Computed values

Formula & Symmetry & Functional & Result \\
\hline
UCo$_4$Sn & No. 216 & r2SCAN & magnetisation μ$_{0M}$ 0.52 T; electron spin polarisation at ε$_F$ -86 % \\
Rb$_2$BaPuF$_8$ & No. 119 & r2SCAN & magnetisation μ$_{0M}$ 0.21 T \\
Ti3Co2Pt & P4/mmm & r2SCAN & magnetisation μ$_{0M}$ 0.39 T; electron spin polarisation at ε$_F$ 51 % \\
BaMnRuO$_6$ & No. 149 & r2SCAN+U & magnetisation μ$_{0M}$ 0.091 T \\